Crystal & Symmetry & Case & Method & Energy of substitution [eV] \\
\hline
TiNb2C2 & C2/c & Ag substituting for Ti, 1 in 6 & PET-OMat-S (machine-learned potential) & 4.35 \\